orthorhombic As2 Ba1 Ir1 (001) (Cmcm), 9.0 Å thin film; hybrid DFT (HSE06); calculated band gap E_g 0.00 eV
trigonal Ge12 Si3 Sn1 (P3m1), Sb replacing Si (SbSi) (site 2 of 3), site fraction 1/9; hybrid DFT (HSE06); energy of substitution 0.81 eV
orthorhombic Al1 Cu1 Ni1 (010) (Cmcm), 17.6 Å thin film; DFT (r2SCAN); WF 4.78 eV
monoclinic Al3 Ga4 In1 N8 (Cm), neutral Al-on-Ga antisite defect (AlGa) (site 4 of 4), 32-atom host supercell, chemical potentials taken from the elemental phases; DFT (LDA) (remark: doubtful: it includes the strain energy of another functional's geometry); E_form -1.89 eV